DFT results

Calculations on orthorhombic ordered Zr₀.₅Ti₀.₅O₂ (Cmmm) (+1.5% uniaxial deformation along [001]) with PBE yield a mean atomic volume of 11.9 Å³/atom.

With MACE-MPA-0 (machine-learned potential), we obtain for tetragonal ScCa₂BiO₆ (P4/mmm) a mean atomic volume of 14.3 Å³/atom.

Calculations on tetragonal GST-124 (I-4m2) (at 1 GPa) with PBEsol yield a mean atomic volume of 30.1 Å³/atom.

With PBE, we obtain for Ag3Al4 (Amm2) a mean atomic volume of 17.4 Å³/atom.